DFT results

Ba4UTi3O12 (I4/mmm)
functional: r2SCAN+U
heat of formation: -3.4 eV/atom

Mn4OF6 (P42/nmc)
functional: r2SCAN+U
manganese electric field gradient (Vzz): -6.56 ×10²¹ V/m²
asymmetry parameter η of the Mn EFG tensor: 0.14
modulus of the manganese nuclear quadrupole coupling e²Qq/h: 52.3 MHz
highest ν_NQR(Mn): 15.6 MHz
oxygen electric field gradient (Vzz): -0.72 ×10²¹ V/m²
asymmetry parameter η of the O EFG tensor: 0.00

Ti3PS3 (I4132)
functional: r²SCAN
400–700 nm absorption cross section per volume of a sphere in water in the small-particle limit: 20 μm²/μm³
700–1350 nm absorption cross section per volume of a sphere in water in the small-particle limit: 9.8 μm²/μm³

K2CaUTe4 (P2/m)
functional: r2SCAN+rVV10
average Bader charge of K: 0.79 e
average Bader charge of Ca: 1.47 e
average Bader charge of U: 1.82 e
average Bader charge of Te: -1.22 e

Ca7TaSi2N9 (P21/m)
functional: r²SCAN
electron density-of-states effective mass: 0.90 m_e
NC (300 K): 2.1e+19 cm^-3
energy distance from the lowest conduction band to the next: 0.35 eV
hole effective mass mp*: 1.3 m_e
valence band DOS mass: 3.1 m_e
effective density of states for holes at T = 300 K: 1.4e+20 cm^-3

HgPu(SO4)2 (C2/m)
functional: r2SCAN+rVV10
sulfur electric field gradient (Vzz): -4.95 ×10²¹ V/m²
asymmetry parameter η of the S EFG tensor: 0.03
modulus of the sulfur nuclear quadrupole coupling e²Qq/h: 8.30 MHz
highest ν_NQR(S): 4.15 MHz

BaMgGeS4 (Fdd2)
functional: r2SCAN+rVV10 shifted to the HSE06 gap
lowest photon energy with direct absorption coefficient α_dir ≥ 1 μm⁻¹: 4.24 eV
calculated E_onset − Eg: 0.36 eV
lowest photon energy with direct absorption coefficient α_dir ≥ 10 μm⁻¹: 4.61 eV
coefficient of direct absorption for 589 nm light: 0.00 per μm
limiting efficiency of a 0.5-micrometre-thick solar cell based on the direct absorption spectrum: 0.0 %

K3H2Br3 (C2/m)
functional: r2SCAN+rVV10 shifted to the HSE06 gap
lowest photon energy with direct absorption coefficient α_dir ≥ 1 μm⁻¹: 6.01 eV
calculated E_onset − Eg: 0.03 eV
lowest photon energy with direct absorption coefficient α_dir ≥ 10 μm⁻¹: 6.27 eV
coefficient of direct absorption for 589 nm light: 0.00 per μm
limiting efficiency of a 0.5-micrometre-thick solar cell based on the direct absorption spectrum: 0.0 %